DFT results

cubic Cl1 H3 Rb4 (Pm-3m, cubic) | HSE06 (remark: doubtful: it includes the strain energy of another functional's geometry) | energy of mixing from RbCl and RbH in the Fm-3m structure: 25.11 meV/atom